DFT-LDA run on Nb5CuAl4 (P4/mmm), -0.8% biaxial strain in the (110) plane finished: average DOS within approximately ±0.2 eV of the Fermi level = 0.609 states/eV per atom
GGA-PBEsol run on VAl2 (I4/mmm) (remark: not the ground state) finished: V/N = 14.5 A^3/atom
GGA-PBEsol run on FeRu6Sb (iron ruthenium antimonide) (P4/mmm), on the lattice of FeNi6Sb finished: average nearest-neighbor distance ⟨d_NN⟩ = 2.475 Å, Ru-site bond length averaged over the 12 nearest neighbours = 2.538 Å
LDA (VWN) run on intermetallic TaIr3Al2 (P4/mmm), at 5 GPa finished: average DOS within approximately ±0.2 eV of the Fermi level = 0.263 states/eV per atom
HSE run on Be2Hg3S4Se (Imm2) finished: E_form = -0.49 eV per atom
r²SCAN run on CaGa4O7 (C2/c), +2.4% uniaxial strain along [100] finished: cell length a = 13.47 Å, b = 9.072 Å, unit-cell parameter c = 5.621 Å, D_calc = 4.331 g/cc, average nearest-neighbor distance ⟨d_NN⟩ = 1.874 Å, shortest Ca–neighbor distance in the first coordination shell = 2.326 Å
r²SCAN+D3(BJ) run on CuC2N3 (Cmcm), -1% uniaxial strain along [001] (remark: doubtful: it relaxed to a cell whose proportions differ from the given one's by over 8%) finished: reciprocal of the direction-averaged inverse hole effective mass = 1.013 m_e, E(ε) − E(0) = 0.309 meV atom⁻¹, tension-positive uniaxial stress = -0.622 GPa
r²SCAN run on MgCoGe (P4/nmm) finished: incompressibility = 104 GPa
HSE run on Zr2CrWTa4C8 (P-1), +1.5% biaxial strain in the (001) plane finished: average DOS within approximately ±0.4 eV of the Fermi level = 0.245 states/eV per atom, near-E_F spin polarization = -5.55 %, maximum atom-resolved spin moment = 2.618 μB, E(ε) − E(0) = 10.10 meV atom⁻¹, direction-averaged in-plane stress σ_ip (positive for tension) = 9.453 GPa
HSE run on ordered AuIn0.5Ga0.5Te2 (I-42m) finished: E_form = -0.32 eV per atom
HSE run on intermetallic MnFeNi4Ga2 (P4/mmm), +2% uniaxial strain along [001] (remark: doubtful: it relaxed to a cell whose proportions differ from the given one's by over 8%) finished: V/N = 12.2 A^3/atom
GGA-PBEsol run on intermetallic TaMo (Fd-3m) finished: average DOS within approximately ±0.2 eV of the Fermi level = 0.692 states/eV per atom, polycrystalline shear modulus in the Voigt-Reuss-Hill approximation = 72.86 GPa, E_Hill = 198.8 GPa, single-crystal elastic constant C11 = 380.4 GPa, single-crystal elastic constant C12 = 176.1 GPa, single-crystal elastic constant C44 = 57.96 GPa
HSE run on Cs4WO5 (cesium tungsten oxide) (I4) finished: E_form = -1.86 eV per atom
SevenNet-l3i5 (machine-learned potential) run on RbKLiP (P21/m) finished: incompressibility = 18 GPa
SCAN run on Ba2MnO3 (barium manganese oxide) (P-3m1), at 16 GPa finished: calculated VBM–CBM gap = 0.54 eV
HSE run on Fe2Si8As3P5 (P1), P1 order with 47% unlike pairs finished: calculated minimum direct band gap = 1.887 eV, energy difference ΔE with respect to the P1 arrangement having 58% dissimilar-atom pairs = 5.396 meV atom⁻¹